Crystal	Case	Functional	Remark	Result
Al/Ru-terminated RuAl(110) with adsorbed CH$_{2}$NH	-	detailed balance with unit sticking on rev-vdW-DF2	this method missed its lab check on binding energies	log10 of the desorption rate constant in s⁻¹ (200 °C) -2.5; log10 of the desorption rate constant in s⁻¹ (300 °C) 1.0; log10 of the desorption rate constant in s⁻¹ (400 °C) 3.5
SiI3CH3 adsorbed on Si/Ti-terminated Ti5Si3(0001)	-	detailed balance with unit sticking on optB88-vdW//rev-vdW-DF2	the same calculation in rev-vdW-DF2 missed its lab check on binding energies; the program warned about an electronic state; some starts fell apart, so it may be short-lived	log10 of the desorption rate constant in s⁻¹ (200 °C) -1.5; log10 of the desorption rate constant in s⁻¹ (300 °C) 1.7; log10 of the desorption rate constant in s⁻¹ (400 °C) 3.9
Al(iPr-amd)(C$_{2}$H$_{5}$)$_{2}$ adsorbed at the Al-terminated NiAl(100) surface	iPr-amd: N,N'-diisopropylacetamidinate	detailed balance with unit sticking on optB88-vdW//rev-vdW-DF2	the same calculation in rev-vdW-DF2 missed its lab check on binding energies; a bond is so stretched that an adsorbate may be little more than its pieces	log10 of the desorption rate constant in s⁻¹ (200 °C) -2.2; log10 of the desorption rate constant in s⁻¹ (300 °C) 2.1; log10 of the desorption rate constant in s⁻¹ (400 °C) 5.1
Al(CH$_{3}$)I$_{2}$ adsorbate on Al/Cu-terminated η2-CuAl(001) slab (axes b < c < a)	-	detailed balance with unit sticking on RPBE//rev-vdW-DF2	the same calculation in rev-vdW-DF2 missed its lab check on binding energies	log10 of the desorption rate constant in s⁻¹ (200 °C) 4.6; log10 of the desorption rate constant in s⁻¹ (300 °C) 6.8; log10 of the desorption rate constant in s⁻¹ (400 °C) 8.4
adsorbed HI on Pt(111)	-	detailed balance with unit sticking on optB88-vdW//rev-vdW-DF2	the same calculation in rev-vdW-DF2 missed its lab check on binding energies; some starts fell apart, so it may be short-lived	log10 of the desorption rate constant in s⁻¹ (200 °C) 7.3; log10 of the desorption rate constant in s⁻¹ (300 °C) 8.5; log10 of the desorption rate constant in s⁻¹ (400 °C) 9.3
Al(Me-amd)(C$_{2}$H$_{5}$)$_{2}$ on CoAl(110) terminated by both Al and Co	Me-amd: N,N'-dimethylacetamidinate	detailed balance with unit sticking on r2SCAN+rVV10//rev-vdW-DF2	the same calculation in rev-vdW-DF2 missed its lab check on binding energies; the slab's lower magnetic state isn't used	log10 of the desorption rate constant in s⁻¹ (200 °C) -2.0; log10 of the desorption rate constant in s⁻¹ (300 °C) 2.0
adsorbed CHCOH on Rh(100)	-	detailed balance with unit sticking on RPBE//rev-vdW-DF2	the same calculation in rev-vdW-DF2 missed its lab check on binding energies	log10 of the desorption rate constant in s⁻¹ (200 °C) -14.1; log10 of the desorption rate constant in s⁻¹ (300 °C) -8.5; log10 of the desorption rate constant in s⁻¹ (400 °C) -4.6
TaH3Cp2 adsorbed on N-terminated ε-TaN(10-11)	-	detailed balance with unit sticking on rev-vdW-DF2	this method missed its lab check on binding energies; an adsorbate's ring lies on the surface, and has nearly left its metal	log10 of the desorption rate constant in s⁻¹ (200 °C) -19.1; log10 of the desorption rate constant in s⁻¹ (300 °C) -12.5; log10 of the desorption rate constant in s⁻¹ (400 °C) -8.0
CH$_{3}$I adsorbed on the (10$\bar{1}$1) facet of Ni$_{2}$Al$_{3}$ with Al as the terminating layer	-	detailed balance with unit sticking on r2SCAN+rVV10//rev-vdW-DF2	the same calculation in rev-vdW-DF2 missed its lab check on binding energies	log10 of the desorption rate constant in s⁻¹ (200 °C) 8.2; log10 of the desorption rate constant in s⁻¹ (300 °C) 9.2; log10 of the desorption rate constant in s⁻¹ (400 °C) 9.9